First-principles data

HSE06@PBE gives CdInS2Br [C2/m] (on the lattice of CdBiS2Br) a computed band gap of 1.6 eV.

DFT-PBEsol gives rhombohedral YSc2InN4 [#166] (+2% biaxial strain in the (10-10) plane) a lattice strain Δd/d0 of the (10-10) planes of -1.102 %.

PET-OMat-S (machine-learned potential) predicts that orthorhombic Li2FeO3 [#36] has a GH of 22.08 GPa, a Young's modulus (Voigt–Reuss–Hill average) of 59.48 GPa, a Hill-averaged Poisson ratio of 0.347, a longitudinal wave velocity of the polycrystalline aggregate of 5.674 km/s, a shear sound speed (polycrystalline) of 2.748 km/s and a θD from the mean sound velocity of 411.7 K.

DFT (LDA) predicts that monoclinic GaTaS2Se2 [#6] (remark: doubtful: it includes the strain energy of another functional's geometry) has a ΔHf of -0.7 eV/atom.